Calculated properties

hybrid DFT (HSE06) run on Al7BN8 [Cm, no. 8], sodium interstitial, ordered phase of the alloy (remark: this charge state isn't settled) finished: closest sodium–nitrogen distance, charge state -3 = 2.03 Å